[PBEsol] B2 DyCd, (110) face, 7.9 Å film: surface energy = 0.81 J/m²
[MACE-MPA-0 (machine-learned potential)] In₄AsSb₃ (space group No. 121): energy of formation = -0.14 eV per atom
[r²SCAN] Mg₂HfTi₃O₁₀ (space group No. 8), neutral missing oxygen atom (site 4 of 10), 48-atom cell, from the pure elements: defect formation energy = 6.27 eV
[SevenNet-l3i5+D3(BJ) (machine-learned potential)] KZrSe₂F (space group No. 11): shear modulus (Hill average) = 12.11 GPa, Young's modulus (Hill average) = 30.86 GPa, Poisson's ratio (Hill average) = 0.275, longitudinal speed of sound in a polycrystal = 3.079 km/s, transverse speed of sound in a polycrystal = 1.717 km/s, elastic Debye temperature = 195.1 K
[LDA] stannite Cu2CdSnS4 (space group I-42m), Pt substituting for Sn, 1 in 5 (remark: doubtful: it includes the strain energy of another functional's geometry): substitution energy = 1.70 eV
[PBEsol] Sr₃ScTi₂O₉ (space group No. 164), oxygen-site nitrogen (next to 2 Ti), 1 in 18: density of states within about 0.4 eV of the Fermi level = 0.328 states/eV per atom
[r2SCAN+SOC] Zr₆N₆Te₂S (space group No. 162): density of states within about 0.4 eV of the Fermi level = 0.051 states/eV per atom
[r²SCAN] CaCu₂SiS₄ (space group No. 121), copper-site cobalt, 1 in 8: net spin moment of the cell = 2 μB, largest spin moment on one atom = 1.815 μB
[MACE-MPA-0 (machine-learned potential)] LaRhGe (space group No. 194): volume = 22.7 Å³ per atom
[HSE06] CdZn₃Te₄ (space group No. 115), tellurium-site antimony (next to 2 Cd and 2 Zn), 1 in 16: substitution energy = 1.83 eV
[PBEsol] Ti2TaAl3 (space group Cmmm), neutral Al vacancy (next to 4 Al, 4 Ta and 4 Ti), 36-atom cell: density of states within about 0.4 eV of the Fermi level = 0.716 states/eV per atom
[HSE06] TaRu3Al2 (space group P4/mmm), (110) surface, 4.3 Å film (remark: doubtful: it includes the strain energy of another functional's geometry): surface energy = 2.84 J/m²